Calculated properties

MgAg₄Sn intermetallic (space group F4̄3m); PET-OMat-S (machine-learned potential); softest optical mode frequency at q = 0 (negative if unstable) -30.18 cm^-1
Ni3CuIn2 (space group P3m1), on the lattice of Au3CuIn2; DFT-PBEsol; calculated band gap E_g 0.00 eV